Computed values

According to r2SCAN+rVV10, La(HCO2)3 in R3m has an ω_max(Γ) without LO-TO splitting of 3010 1/cm, a phonon frequency ω of the strongest Raman-active mode with 700 < ω < 1400 cm⁻¹ of 1383 1/cm, an absolute Raman efficiency of the dominant line in the 700–1400 cm⁻¹ window of 41.0 10⁻⁹ per cm and steradian, a Raman efficiency summed over all non-longitudinal modes between 700 and 1400 cm⁻¹ of 71.5 10⁻⁹ per cm and steradian and an area of the dominant Raman band in the 700–1400 cm⁻¹ window normalised to the whole-spectrum area of 10 %.

According to r2SCAN+rVV10, Zn2Sn4As5 in P-3m1 has a formation energy of -0.1 eV atom⁻¹.

According to r2SCAN, from the optical spectrum, SrNi2Si2 in I4/mmm has a Drude plasma frequency of 5.70 eV.

According to r2SCAN with independent particles and HSE06's gap, NH4In2I3 in P3m1 (gap: HSE06, wavelength: 1064, thickness: 500) has a variation of the optical absorption onset with polarisation of 0.10 eV, an α(1064 nm) of 0.00 per μm, a maximum theoretical power conversion efficiency (PCE) of a solar absorber layer 500 nm thick of 8.1 % and an independent-particle electronic dielectric constant of 5.90.

At the DFT-PBE level, NbW2Al8 in C2/m shows a formation energy of -0.2 eV atom⁻¹.

At the DFT-r2SCAN level, Cs2Cu2SnS4 in Ibam shows a mass density of 4.56 g/cm³, an energy relative to competing phases of 25 meV atom⁻¹ and a cohesive energy E_c of 3.52 eV atom⁻¹.

According to DFT-r2SCAN, SrB2O4 in C2/c (temperature: 300) has a Γ_4ph/Γ_total of heat-carrying phonons at 300 K (r2SCAN, BTE) of 28 % and a Λ at κ_cum/κ_L = 0.5 (r2SCAN phonon BTE, 300 K) of 6.7 nm.

At the r2SCAN+rVV10 level, KAuI2 in I4/mcm shows a computed bandgap energy of 3.0 eV.

According to r2SCAN+rVV10, Li6Al5H5 in R-3m has a mass density of 1.70 g/cm³, an energy relative to competing phases of 31 meV atom⁻¹, a cohesive energy E_c of 2.80 eV atom⁻¹ and a density of states at the Fermi energy of 0.10 per eV per atom.

According to DFT-r2SCAN, K2Hf2P3F in R-3m has a total magnetic moment per atom of 0.0 μB/atom.

At the a learned potential, at 300 K with vibrations, on a structure that the potential relaxed and DFT didn't level, Tb3Rh4In in P4/mmm shows a mean atomic volume at T = 300 K from a machine-learned force field with lattice vibrations of 18.90 A^3/atom.

According to r2SCAN+rVV10, Sn2Sb2Te2Se3 in P-3m1 has a total magnetic moment per atom of 0.0 μB/atom.

At the r2SCAN+rVV10 level, NaCuMnS2 in P3m1 shows an electron density-of-states effective mass of 4.45 m₀, a minimum directional electron effective mass of 1.71 m₀, a m*_e along the heaviest axis of 7.19 m₀, an energy separation to the next conduction band at the CBM of 0.09 eV, a hole DOS mass of 1.91 m₀ and a hole effective mass in the lightest direction of 0.57 m₀.

According to DFT-r2SCAN, Ca3Pd4In4 in I-43m has a formation energy of -0.6 eV atom⁻¹.

According to r2SCAN+rVV10, NdAuAs2 in Pnma (remark: 4f levels left out) has a computed bandgap energy of 0.0 eV.

At the DFT-r2SCAN level, LiZn2O(BO3) in Pc shows an effective hole mass m_h* along the direction of largest mass of 9.40 m₀, an energy separation between the highest and second-highest valence bands at the VBM k-point of 0.29 eV, a minimum energy separation to the next conduction band for states near the CBM of 3.32 eV, a minimum VB1–VB2 splitting over states near the VBM of 0.22 eV, a splitting between the spin-up and spin-down conduction band minima of 0.00 eV and an energy separation between the VBM and the opposite-spin valence band edge of 0.00 eV.

According to DFT-r2SCAN, Sr2RhTaO6 in I4/m has a mean atomic volume of 13 A^3/atom.

According to DFT-r2SCAN, RbIn(OH)4 in C2 has a maximum electromechanical coupling coefficient k_t² of 5.7 % and a highest longitudinal piezoelectric stress constant of 0.43 C/m².

Experiment gives KNO3 (Pnma) a refractive index of 1.335 (at 589 nm, lower of two listed indices). Experiment gives KNO3 (niter, Pnma) a size of the birefringence of 0.172 (single crystal, at 589 nm). According to r2SCAN, of the electrons alone, at long wavelengths, KNO3 in P6322 has a refractive index of 1.402 and a birefringence magnitude of 0.147.

At the DFT-HSE06 level, Ag3GaTe2I2 in P-4m2 shows a computed bandgap energy of 1.0 eV.

According to r2SCAN+D4, Bi2GeTe3 in P4/mmm has a total magnetic moment per atom of 0.0 μB/atom.

At the r2SCAN+rVV10 level, CsIn2Bi2 in I4/mmm shows a total magnetic moment per atom of 0.0 μB/atom.

According to DFT-HSE06, Na5CuOTe2 in P4mm has a computed bandgap energy of 2.2 eV.

At the DFT-r2SCAN level, Be2PN3 in Imm2 shows a mean atomic volume of 8 A^3/atom.

According to a calculation of effective masses (r2SCAN on HSE06+D3's structure, without spin-orbit coupling), ordered Hg0.5Zn0.5I2 in P21/m has a hole effective mass in the lightest direction of 0.67 m₀, an effective hole mass m_h* along the direction of largest mass of 1.41 m₀, an energy separation between the highest and second-highest valence bands at the VBM k-point of 0.02 eV, a minimum energy separation to the next conduction band for states near the CBM of 0.54 eV, a minimum VB1–VB2 splitting over states near the VBM of 0.00 eV and a splitting between the spin-up and spin-down conduction band minima of 0.00 eV.

At the r2SCAN+rVV10 level, Zn(NH3)CN2 in Pna21 shows a pressure dependence of the mean index of refraction d⟨n⟩/dP of 18.55 10⁻³ per GPa, a maximum M_2 (longitudinal acoustic mode) of 19.58 10⁻¹⁵ s³/kg and a maximum n⁷p²/(ρv) for Brillouin scattering of 555.4 10⁻⁹ m² s/kg.

At the DFT-HSE06 level, type-I clathrate Ge19Sb4I4 shows a computed minimum direct energy gap of 1.75 eV.

According to r2SCAN+D4, ordered Si3I0.5Br0.5 in Pm (nonmagnetic calculation) has a computed bandgap energy of 0.7 eV.

At the r2SCAN+rVV10 level, CdI2-type RhTe2 shows a total magnetic moment per atom of 0.0 μB/atom.

According to DFT-PBEsol, SrPd2Cu3 in P6/mmm has a formation energy of -0.3 eV atom⁻¹.

At the DFT-r2SCAN level, RbIr4Si3 in P4/mmm (wavelength: 633, thickness: 10) shows a C* (CIE L*C*h) of 6, a fraction of incident solar radiation absorbed by a flat surface of 50 %, a visible light transmittance of a film 10 nm thick of 30 %, an energy width of the hyperbolic regime of 0.25 eV and a variation of reflectance R with polarisation at 633 nm of 2 points.

According to r2SCAN+rVV10, CdSnSBr2 in Cmcm has a formation energy of -0.8 eV atom⁻¹.